Simulation summary

At the r²SCAN level, K<sub>3</sub>CmF<sub>8</sub> in I4/mmm shows a hole mass (in the ab plane) of 9.0 m_e and a hole mass (along c) of 16 m_e.
At the r²SCAN+rVV10 level, Na<sub>6</sub>Si<sub>2</sub>Se<sub>7</sub> in C2/c shows a hole mass (at 19° from [10−1]) of 2.5 m_e, a hole mass (at 10° from [101]) of 7.7 m_e and a hole mass (along b) of 8.2 m_e.
At the r²SCAN+U level, Li<sub>3</sub>FeV(PO<sub>4</sub>)<sub>2</sub>F<sub>2</sub> in P-1 shows a hole mass (at 19° from [10−1]) of 46 m_e.
At the r²SCAN+rVV10 level, the barium aluminum selenide BaAl<sub>2</sub>Se<sub>4</sub> in P4/nbm shows a hole mass (in the ab plane) of 1.0 m_e and a hole mass (along c) of 1.5 m_e.
At the r²SCAN+rVV10 level, the potassium copper vanadium bromide KCu<sub>2</sub>VBr<sub>8</sub> in P-1 shows a hole mass (at 6° from a) of 4.9 m_e, a hole mass (at 17° from c) of 7.8 m_e and a hole mass (at 17° from the normal to the ac plane) of 15 m_e.
According to r²SCAN+rVV10, H4I5U in #79 has a hole mass (in the ab plane) of 4.9 m_e and a hole mass (along c) of 2.0 m_e.
At the r²SCAN+rVV10 level, the cesium tungsten selenide Cs<sub>2</sub>WSe<sub>4</sub> in Pnma shows a hole mass (along b) of 0.88 m_e, a hole mass (along c) of 1.7 m_e and a hole mass (along a) of 7.4 m_e.
According to r²SCAN, the barium actinium iridium oxide Ba<sub>2</sub>AcIrO<sub>6</sub> in C2/m has a hole mass (along b) of 1.8 m_e, a hole mass (at 2° from c) of 2.7 m_e and a hole mass (at 2° from the normal to the bc plane) of 42 m_e.
According to r²SCAN+U, the barium vanadium oxide Ba<sub>5</sub>V<sub>5</sub>O<sub>14</sub> in C2 has a hole mass (at 4° from a) of 1.4 m_e, a hole mass (along b) of 3.6 m_e and a hole mass (at 4° from the normal to the ab plane) of 27 m_e.
According to r²SCAN+rVV10, the rubidium neptunium tin telluride Rb<sub>2</sub>NpSnTe<sub>4</sub> in P2/m has a hole mass (at 6° from a) of 0.49 m_e, a hole mass (along b) of 1.6 m_e and a hole mass (at 6° from the normal to the ab plane) of 5.0 m_e.
At the r²SCAN level, CaPdP<sub>2</sub>O<sub>7</sub> in Imma shows a hole mass (along a) of 0.31 m_e.
According to r²SCAN, Ag2Cu(NO3)4 in P-1 has a hole mass (at 5° from [11−1]) of 2.8 m_e, a hole mass (at 16° from [1−11]) of 3.7 m_e and a hole mass (at 7° from [011]) of 26 m_e.
At the r²SCAN+rVV10 level, C<sub>2</sub>H<sub>5</sub>N<sub>3</sub>S<sub>2</sub> in P2<sub>1</sub> shows a hole mass (along b) of 3.7 m_e, a hole mass (at 9° from a) of 4.5 m_e and a hole mass (at 9° from the normal to the ab plane) of 15 m_e.
At the r²SCAN+rVV10 level, C<sub>7</sub>H<sub>6</sub>N<sub>2</sub>O<sub>8</sub> in C2 shows a hole mass (along b) of 0.82 m_e and a hole mass (at 9° from the normal to the ab plane) of 22 m_e.
At the r²SCAN level, the francium silver fluoride Fr<sub>3</sub>AgF<sub>4</sub> in Immm shows a hole mass (along c) of 37 m_e.
According to r²SCAN+U, the copper gallium chromium oxide Cu<sub>2</sub>GaCrO<sub>4</sub> in P-3m1 has a hole mass (in the ab plane) of 2.6 m_e and a hole mass (along c) of 20 m_e.
At the r²SCAN+rVV10 level, the potassium samarium erbium telluride K3Sm2ErTe6 in #12 shows a hole mass (along b) of 0.38 m_e, a hole mass (along a) of 0.38 m_e and a hole mass (normal to the ab plane) of 2.2 m_e.
At the r²SCAN level, the cesium potassium tin fluoride Cs<sub>2</sub>KSn<sub>2</sub>F<sub>7</sub> in C2/m shows a hole mass (along b) of 2.2 m_e, a hole mass (at 23° from [10−1]) of 2.7 m_e and a hole mass (at 4° from [101]) of 5.0 m_e.
According to r²SCAN+rVV10, the rubidium mercury ruthenium bromide RbHg<sub>2</sub>RuBr<sub>8</sub> in P-1 has a hole mass (at 2° from a) of 1.2 m_e, a hole mass (at 4° from c) of 21 m_e and a hole mass (at 2° from the normal to the ac plane) of 50 m_e.
At the r²SCAN level, RbV<sub>2</sub>IO<sub>8</sub> in C2/m shows a hole mass (along b) of 1.9 m_e, a hole mass (at 2° from the normal to the bc plane) of 3.0 m_e and a hole mass (at 2° from c) of 16 m_e.
At the r²SCAN level, Cu2HgGeSeS3 in Cm shows a hole mass (at 6° from the normal to the bc plane) of 0.55 m_e, a hole mass (along b) of 0.87 m_e and a hole mass (at 6° from c) of 1.5 m_e.
At the r²SCAN+rVV10 level, NdBrF2 in R-3m shows a hole mass (in the ab plane) of 1.9 m_e.
According to r²SCAN+rVV10, C<sub>14</sub>H<sub>20</sub>N<sub>2</sub>S<sub>2</sub> in P2<sub>1</sub>/c has a hole mass (along c) of 3.6 m_e and a hole mass (along b) of 4.2 m_e.
At the r²SCAN+rVV10 level, BaEuSiS4 in P21/m shows a hole mass (along b) of 28 m_e.